Computed values

We ran ωB97X-D3(BJ) on gaseous Zr(GeH3)(NMe2)3⁺ (doublet, cation of: tris(dimethylamido)(germyl)zirconium) and found that its r(Zr-Ge) is 2.758 Å, its distance from central Zr to ligand N is 2.005 Å, its minimum bond angle θ(Ge–Zr–N) is 79 degrees, its maximum Ge–Zr–N valence angle is 80 degrees and its θ_N-Zr-N is 117 degrees.